DFT results

formula  symmetry  system  theory  remark  formation energy relative to that of another arrangement of the same pair [eV]  formation energy above that of the most favorable N site, at the Zr-rich extreme where the formation energy of a native defect falls to zero [eV]  formation energy above that of the most favorable N site, at the Al-rich extreme where the formation energy of a native defect falls to zero [eV]  formation energy relative to the most stable N site, at the midpoint of the chemical potential range [eV]
ZrAl  Cmcm  interstitial N next to a vacancy of Zr, in a hole beside the vacant site  r2SCAN  not checked against measurements  -0.56  3.36  2.02  2.69